Computed values

Compound & Space group & System & Functional & Remark & Fault energy per unit area [mJ/m²] \\
\hline
boron monoarsenide & F-43m & CTB on (111), rotational twin, εxx = εyy = +2% (x, y in the twin plane) & LDA on r2SCAN geometries & not checked against measurements & 23.4 \\
zirconium & P63/mmc & I2 stacking fault on (0001), 2% biaxial tensile strain in the plane & LDA on r2SCAN geometries & not checked against measurements & 200 \\
aluminium arsenide & F-43m & (112) antiphase boundary, after in-plane rigid-body translation from the ideal structure, average of two inequivalent boundaries & HSE06 on r2SCAN geometries & not checked against measurements; the cell has little or no gap; the two boundaries charge each other, so it depends on their spacing & 1215 \\
zinc telluride & F-43m & intrinsic SF on (111), hole concentration 2×10²⁰ cm⁻³ & PBEsol on r2SCAN geometries & not checked against measurements & 21.8 \\